Simulation summary

We ran PBEsol ΔSCF on r2SCAN+rVV10 geometries on a C atom (bonded to 2 H and 2 C) of intact adsorbed (3-aminopropyl)triethoxysilane on amorphous SiO2 with 4.1 F atoms/nm² (coverage 0.69 per nm²) (remark: not checked against measurements; one small patch, and a learned potential made the glass; the surface is metastable, as it has a lower form) and found that its core-level C 1s binding-energy shift (relative to C bonded to 2 H and 2 C in gaseous APTES) is 0.44 eV.
We ran RPBE on an ordered substitutional alloy with Y occupying 1/16 of the Cu sites in Cu [#225] (neutral Cu15Y cell of symmetry Im-3m, in tension along [110], other stresses relaxed) and found that its true tensile stress σ at ε = 1% is 0.82 GPa, its true tensile stress σ at ε = 2.5% is 1.67 GPa, its true tensile stress σ at ε = 3.8% is 2.12 GPa, its true tensile stress σ at ε = 4.4% is 2.27 GPa, its true tensile stress σ at ε = 5% is 2.37 GPa and its true tensile stress σ at ε = 6.1% is 2.45 GPa.